Calculated properties

Crystal	Symmetry	Case	Functional	Remark	Result
Ba2GeSi	-	(010) film, about 8 Å thick (on the ordered crystal's own axes), with As for the outermost Si	GGA-PBE	-	near-Fermi-level density of states (DOS, window half-width ≈ 0.2 eV) 0.896 states/eV per atom
rock-salt CNb	-	-	GGA-PBE	-	near-Fermi-level density of states (DOS, window half-width ≈ 0.2 eV) 0.371 states/eV per atom; average Fermi velocity 8.037 10⁵ m/s
orthorhombic Hf₂N₃Ti	Immm	(010) facet, slab thickness = 8.9 Å	GGA-PBE	-	near-Fermi-level density of states (DOS, window half-width ≈ 0.2 eV) 0.507 states/eV per atom
orthorhombic HfMoSi	Pnma	(100) facet, slab thickness = 3.5 Å	GGA-PBE	-	near-Fermi-level density of states (DOS, window half-width ≈ 0.2 eV) 0.880 states/eV per atom
hexagonal Ti	P6/mmm	(101̄0) facet, slab thickness = 16.7 Å	RPBE	-	near-Fermi-level density of states (DOS, window half-width ≈ 0.2 eV) 1.311 states/eV per atom
orthorhombic Mo₂Ta	Cmcm	(001) facet, slab thickness = 9.0 Å	WC	doubtful	near-Fermi-level density of states (DOS, window half-width ≈ 0.2 eV) 0.753 states/eV per atom
MnP-type GePd	-	(001) facet, slab thickness = 9.5 Å	r²SCAN	-	near-Fermi-level density of states (DOS, window half-width ≈ 0.2 eV) 0.498 states/eV per atom
tetragonal NbW₂	I4/mmm	(001) facet, slab thickness = 14.5 Å	GGA-PBE	-	near-Fermi-level density of states (DOS, window half-width ≈ 0.2 eV) 1.184 states/eV per atom
rhombohedral AuGaLi₄Mg₂	R3m	(112̄0) facet, slab thickness = 9.2 Å	WC	doubtful	near-Fermi-level density of states (DOS, window half-width ≈ 0.2 eV) 0.407 states/eV per atom
L12 Fe₃Ni	-	(111) facet, slab thickness = 8.3 Å	GGA-PBE	-	near-Fermi-level density of states (DOS, window half-width ≈ 0.2 eV) 1.208 states/eV per atom; spin polarization near E_F -68.79 %; highest spin magnetic moment among all atomic sites 2.740 μB
MgW	Cmmm	(100) surface, 6.7 Å film	GGA-PBE	-	near-Fermi-level density of states (DOS, window half-width ≈ 0.2 eV) 1.033 states/eV per atom
hexagonal CaMgSi	P6̄m2	(112̄0) facet, slab thickness = 6.9 Å	GGA-PBEsol	-	near-Fermi-level density of states (DOS, window half-width ≈ 0.2 eV) 0.725 states/eV per atom